Calculated properties

| Compound | Case | Theory | Remark | Result |
|---|---|---|---|---|
| amorphous InGaZnO4 (cooled at 270 K/ps) | O atom (bonded to 1 In, 1 Ga and 2 Zn; 2.62 Å from the defect) at interstitial H (charge -1; as H on metal; nearest metals Zn at 1.7 Å, Zn at 1.7 Å, Zn at 2.4 Å, Zn at 2.5 Å and Zn at 3.0 Å) | r²SCAN | such values missed their lab check; a learned potential made the glass; usually not the lowest form at this charge | quadrupole coupling C_Q of ¹⁷O 3.70 MHz; field-gradient asymmetry η 0.35 |
| amorphous In-Ga-Zn oxide (In:Ga:Zn = 2:1:1) | O atom (bonded to 3 In and 1 Ga at 1.89 to 2.24 Å), defect-free, quenched sample 5 | HSE06 on r2SCAN geometries | such values missed their lab check; a learned potential made the glass | quadrupole coupling C_Q of ¹⁷O -3.33 MHz |